Simulation summary

With r²SCAN+rVV10 on rescaled rev-vdW-DF2 geometries, we obtain for one Ga atom filling a single Al vacancy in the top atomic layer of the Al-terminated (100) facet of RuAl (remark: the same calculation in rev-vdW-DF2 missed its lab check on pure metals) a substitutional impurity formation energy (μ_Ga set by gaseous GaH$_3$ minus 3/2 H$_2$, μ_Al by bulk solid Al) of -1.15 eV and an energy of segregation from the corresponding site 5.8 Å deep to this site (negative if favorable) of -0.32 eV.
With HSE06, we obtain for the Ga$_{Ti}$ defect in rutile TiO$_2$ (charge 0, spin 1/2, about C1 symmetry, nucleus: Ti with 6 O at 1.81 to 2.14 Å, 2.14 Å from the atom with the most spin) a ⁴⁷Ti Fermi contact term a$_{iso}$ of 2.91 MHz, an anisotropic HFCC b(⁴⁷Ti) in A∥ = A$_{iso}$ + 2b of -0.18 MHz, a C$_Q$(⁴⁷Ti) of -20.5 MHz, an asymmetry parameter η of 0.77, a N↑ − N↓ in the atom's Voronoi cell of -0.016 electrons and a local s-channel spin population (PAW-sphere projection) of -0.001 electrons.
Calculations on water attack on Si(GeH$_3$)F$_2$–H (molecular model of SiGe) with Si–H bond scission in the aqueous phase (3 additional explicit water molecules, pure water, associative mechanism) with ωB97M-V/C-PCM//B3LYP-D4 (remark: this method missed its lab check; the change with temperature is unreliable) yield a log10 of the per-bond transition state theory rate in s⁻¹ at 80 °C in pure H2O of 0.8 and a log10 of the per-bond transition state theory rate in s⁻¹ at 160 °C in pure H2O of 1.6.
Calculations on a Ga atom (neighbours O at 1.85, 1.88 and 1.90 Å; nearest metal Ga at 3.18 Å; 2.13 Å from the defect) with the most spin in its sphere at interstitial H (charge 0; as a hydroxyl; nearest metals Ga at 2.1 Å, Ga at 2.4 Å, In at 2.7 Å, Ga at 2.7 Å and Ga at 3.3 Å) in amorphous indium gallium oxide with an atomic In:Ga ratio of 1:5 with HSE06 on r²SCAN geometries (remark: not checked against measurements; a learned potential made the glass; this method's Ga and In couplings were 30 to 70% too small in two measured radicals; the isotropic part lacks core polarization; this form is never the stable one in HSE06) yield an A$_{iso}$(⁶⁹Ga) of 2991 MHz, a smallest-magnitude principal value of the ⁶⁹Ga hyperfine tensor of 2909 MHz, a ⁶⁹Ga hyperfine tensor eigenvalue of second-largest magnitude of 2910 MHz and a ⁶⁹Ga hyperfine tensor eigenvalue of greatest magnitude of 3153 MHz.
Calculations on AlN (wurtzite), Lu content 16.7% of cation sites (film orientation (0001), biaxial strain -2%, one Al$_{40}$Lu$_8$N$_{48}$ SQS, switching path: uniform, via layered hexagonal) with HSE06 on r²SCAN+rVV10 geometries (remark: not checked against measurements) yield a switching barrier E$_b$ of 537.9 meV per formula unit.
With rev-vdW-DF2, we obtain for the bond scission of adsorbed WHBr that gives WH* and Br* on tungsten (110) (remark: this method puts whole depositions too far uphill) a ΔE$_r$ (each adsorbed species calculated separately) of 0.26 eV.
Calculations on the aqueous-phase reaction of F⁻ with Si(GeH$_3$)F$_2$-H (SiGe cluster model) that breaks the Si-H bond (associative pathway, 3 additional explicit waters, etchant concentration 1 mol/L) with ωB97M-V/SMD//B3LYP-D4 (remark: this method missed its lab check; no saddle was found, so a constrained structure stands in for it) yield an electronic energy of TS1 (Si–F bond formation) relative to the isolated reactants of -25.8 kJ mol⁻¹.
Calculations on Al(iPr-amd)(CH3) adsorbed on Co(0001) (iPr-amd: N,N'-diisopropylacetamidinate) with rev-vdW-DF2 (remark: this method missed its lab check) yield a formation energy w.r.t. Al(s) + CH$_4$(g) + NH$_3$(g) + H$_2$(g) of 4.53 eV.
With r2SCAN, we obtain for one impact of a neutral 4 eV Xe atom on pristine Pt(111) (θ$_i$ = 45° from the normal, impact parameters b$_1$ = 1.30 Å and b$_2$ = 0.93 Å (both top-layer Pt), T$_s$ = 0 K, at F$_{max}$ on the projectile) (remark: not checked against measurements; one trajectory, not a mean) a PE vs. resting slab + distant projectile of 1.72 eV.
Calculations on the gas-phase dissociative ionization e⁻ + HfCp2(NH2)2 → HfCp(NH2)2⁺ + Cp + 2 e⁻ with r²SCAN-D4//ωB97X-D3(BJ) (remark: not checked against measurements) yield a 0 K thermochemical limit for the reaction of 9.34 eV.
With PBEsol ΔSCF on HSE06 geometries, we obtain for a Si atom (bonded to 4 O at 1.61 to 1.64 Å; 3.3 Å from the defect's centre; 3.0 Å into the amorphous SiO2 from the interface) at interstitial H (charge +1; 4.5 Å into the amorphous SiO2 from the interface) in a stack of SiO$_2$/Si$_{0.75}$Ge$_{0.25}$(001) stack with the Si$_{0.75}$Ge$_{0.25}$ coherently strained to silicon (remark: atoms' shifts narrowly missed their lab check; one small model of the interface; the alloy is an ordered stand-in; the frozen core made Si's shifts 12% too large in test molecules; includes this model's interface dipole) a ΔE$_B$(Si 2p) with respect to the mean E$_B$ inside the Si$_{0.75}$Ge$_{0.25}$ without the defect of 4.61 eV, an initial-state Si 2p CLS vs. the mean line of the defect-free Si$_{0.75}$Ge$_{0.25}$ interior of 2.38 eV and a total Si 2p BE shift minus its initial-state part (ref. mean line inside defect-free Si$_{0.75}$Ge$_{0.25}$) of 2.23 eV.
With scalar-relativistic MP2, we obtain for a neutral Sc atom interacting with a neutral La atom in vacuum (lowest state found, referenced to the free atoms) (remark: not checked against measurements) a two-body interaction energy at 0.9 Å separation of 259.5 eV, a two-body interaction energy at 1 Å separation of 172.2 eV, a two-body interaction energy at 1.1 Å separation of 112.7 eV, a two-body interaction energy at 1.2 Å separation of 75.74 eV, a two-body interaction energy at 1.4 Å separation of 34.71 eV and a two-body interaction energy at 1.6 Å separation of 14.98 eV.
Calculations on wurtzite GaN with 16.7% Zn and 16.7% Hf on the cation sublattice ((0001) film, in-plane biaxial strain +2%, a single quasi-random Ga$_{32}$Zn$_8$Hf$_8$N$_{48}$ configuration) with r²SCAN+rVV10 yield an average QTAIM atomic charge of Ga of 1.65 e, an average QTAIM atomic charge of Zn of 1.11 e, an average QTAIM atomic charge of Hf of 2.35 e and an average QTAIM atomic charge of N of -1.68 e.
Calculations on an O atom (neighbours Zn at 1.90 Å (which has 4 O), In at 2.15 Å (5 O), In at 2.17 Å (6 O), In at 2.35 Å (6 O)) in In-Ga-Zn oxide (amorphous, 3:1:2 metal atomic ratio) (sample 3, generated by quenching, no defect introduced, smeared by 1 eV, energy axis anchored to the peak position measured for ZnO) with r²SCAN with a full core hole (remark: not checked against measurements; a learned potential made the glass) yield an oxygen K-edge photoabsorption cross section at peak 1 of 2 of 1.40 Mb and a cross section at the 2nd of 2 maxima in the O K-edge NEXAFS of 0.77 Mb.
Calculations on polar orthorhombic (Pca21) ZrO2 with Bi on 6.25% of the cation sites and compensating vacancies on 1.56% of the O sites (stress-free, one quasi-random Zr30Bi2O63 cell, uniform polarization reversal with the polar and spacer layers swapping roles) with LDA (remark: not checked against measurements) yield a switching barrier E$_b$ of 35.3 meV per formula unit, an end-point energy difference of the switching path (final minus initial) at fixed dopant arrangement of 26.0 meV per formula unit and a P$_s$ = ΔP/2 along the c axis of 49.2 μC/cm².
Calculations on the reaction WO(OH)Cl2* → WO2Cl2* + H* on Si-terminated tetragonal WSi2(112) with harmonic transition-state theory on optB88-vdW//rev-vdW-DF2 (remark: the same calculation in rev-vdW-DF2 missed its lab check on barriers) yield a log10 of the reverse rate constant in s⁻¹ at 300 °C, per site at unit coverages of -2.0.